First-principles data

- Li2GaRhO4 (P2/m): SevenNet-0 (machine-learned potential) isotropic shear modulus μ (Hill approximation) 49.32 GPa, E_VRH 130.5 GPa, Hill-averaged Poisson ratio 0.323, longitudinal sound speed in the polycrystalline material 5.884 km s⁻¹, transverse acoustic velocity vT in polycrystalline form 3.007 km s⁻¹, Debye characteristic temperature from elastic data 473.0 K
- GaAl2PSb2 (P3m1): PBEsol isotropic shear modulus μ (Hill approximation) 29.97 GPa, E_VRH 76.79 GPa, C11 98.49 GPa, C12 39.32 GPa, C13 32.66 GPa, C33 120.5 GPa
- HfAuIn (Cmcm): PET-MAD-S 1.6 (machine-learned potential) isotropic shear modulus μ (Hill approximation) 16.45 GPa, E_VRH 46.52 GPa, total-energy difference E − E_F-43m 86.37 meV per atom, Hill-averaged Poisson ratio 0.414, longitudinal sound speed in the polycrystalline material 2.976 km s⁻¹, transverse acoustic velocity vT in polycrystalline form 1.141 km s⁻¹
- Pd7Tl (I4/mmm): PET-OMAD-S (machine-learned potential) isotropic shear modulus μ (Hill approximation) 41.77 GPa, E_VRH 115.8 GPa, C11 200.9 GPa, C12 149.2 GPa, C13 158.7 GPa, C33 199.0 GPa
- Sn6SiGe5 (Cm): PBEsol (remark: doubtful: it relaxed to a cell whose proportions differ from the given one's by over 8%) isotropic shear modulus μ (Hill approximation) 31.10 GPa, E_VRH 78.20 GPa, largest normal-mode wavenumber at the simulation cell's Brillouin-zone center 361.0 1/cm, energy of mixing ΔE_mix (reference states: SnGe and SnSi, both in space group Imm2) -0.798 meV per atom, Hill-averaged Poisson ratio 0.257, calculated Vickers hardness (empirical relation) 4.695 GPa
- Si3GeSn2 (I-4m2): GFN1-xTB (tight binding) isotropic shear modulus μ (Hill approximation) 27.38 GPa, E_VRH 72.73 GPa, C11 111.9 GPa, C12 42.21 GPa, C13 57.90 GPa, C33 95.79 GPa
- KMg2Cd2Bi3 (R-3m): PET-OMat-S (machine-learned potential) isotropic shear modulus μ (Hill approximation) 10.34 GPa, E_VRH 26.97 GPa, C11 45.74 GPa, C12 22.50 GPa, C13 11.81 GPa, C33 30.75 GPa
- Cu6AuAl (P-6m2): PBEsol isotropic shear modulus μ (Hill approximation) 49.19 GPa, E_VRH 133.9 GPa, C11 234.4 GPa, C12 142.5 GPa, C13 105.3 GPa, C33 274.0 GPa